Crystal, Functional, Minimum adsorbate–surface Rh–Al distance [Å], Shortest rhodium-rhodium bond from adsorbate to surface [Å], Minimum adsorbate–surface H–Rh distance [Å], d(Rh–H) in the adsorbate [Å]
adsorbed RhH on Al/Rh-terminated RhAl(110), rev-vdW-DF2, 2.34, 2.77, 1.76, 1.73